Computed values

Ga$_{2}$MgZr$_{2}$ in P4/mbm, #127
functional: r2SCAN
E$_{form}$: -0.57 eV atom⁻¹

Ga$_{5}$Ta$_{2}$Zn in P$\bar{4}$m2, #115
functional: r2SCAN
E$_{form}$: -0.22 eV atom⁻¹

Fe2Ni3 in I4/mmm
functional: r2SCAN+rVV10
weighted surface energy γ̄ (Wulff shape): 2.78 J m-2
Wulff area fraction of the main facet family: 38 %
equilibrium crystal shape (ECS) flatness: 1.022
Wulff shape elongation: 1
sphericity of the equilibrium crystal shape: 0.96
formation energy ΔE$_{f}$ for a 5 nm crystallite: 0.153 eV atom⁻¹

BiO$_{6}$RuSr$_{2}$ in C2/m, #12
functional: r2SCAN+rVV10
maximum atomic magnetic moment μ$_{max}$: 1.59 Bohr magnetons
spontaneous magnetization: 0.00 T
ferromagnetic stabilization energy relative to the lowest competing magnetic order: -37 meV per magnetic atom

La$_{5}$Te$_{3}$ in Pnma, #62
functional: r2SCAN
modulus of elasticity in shear: 22 GPa
Young's modulus: 57 GPa

CuSb$_{4}$Sc$_{2}$ in P$\bar{4}$m2, #115
functional: r2SCAN
remark: another defect is cheaper
lowest E$_{f}$ (antisite pair): 1.51 eV

Ag$_{5}$La$_{3}$Zn$_{6}$ in Immm, #71
functional: r2SCAN
crystallographic density D$_{x}$: 7.79 g/cm^3
formation energy with respect to competing phases: 35 meV per atom
cohesive energy per atom: 2.78 eV atom⁻¹
total DOS at the Fermi energy: 0.49 per eV per atom

AuSb$_{2}$ in Pa$\bar{3}$, #205, (100) slab
functional: RPA, on RPBE's structures
CO adsorption energy (RPA): -0.04 eV

Ag7Au2 in P-31m
functional: r2SCAN
volume per atom: 17.3 Å³/atom

Sr2GeS4 in Ama2, (110) surface
functional: r2SCAN
γ$_{surf}$: 0.42 J m-2

Ag$_{3}$InSb$_{2}$ in Cmcm, #63
functional: r2SCAN+rVV10
volume per atom: 23.1 Å³/atom

O$_{3}$Rb$_{2}$Sn$_{2}$ in R$\bar{3}$m, #166
functional: HSE06+D3
E$_{form}$: -1.50 eV atom⁻¹